At the TASK level, an O vacancy near the interface of amorphous HfO2 on amorphous In2O3 (2.6 Å into the amorphous In2O3 from interface 2, at a site bonded to 4 In) (remark: one site in one model; shallow levels aren't counted; a lower structure may be missing) shows a stable charge across the gap of amorphous In2O3 of 2 e.